Simulation summary

Y2NiAuC (space group P4/mmm) / r2SCAN / real dielectric function ε_1(633 nm): -1.6 / imaginary permittivity ε″ at 633 nm: 13
RbHgAlF₆ (space group No. 149) / r2SCAN / energy above hull (E_hull): 38 meV per atom / cohesive energy: 4.05 eV/atom / crystallographic density D_x: 4.49 g/cc / SOC-corrected formation energy: -2.929 eV/atom